ordered Hf0.5Zr0.5S2, two-dimensional crystal, +3.6% uniaxial strain along a shortest lattice vector, other dimensions held / HSE06@PBE / ionization energy: 7.03 eV
GeBi2Te4, two-dimensional crystal / HSE06 hybrid DFT / ionization energy: 5.45 eV
Sb2Se3, two-dimensional crystal / PW91 / ionization energy: 5.55 eV
HfS2, two-dimensional crystal, +1.5% biaxial strain in its plane / r2SCAN meta-GGA / ionization energy: 6.85 eV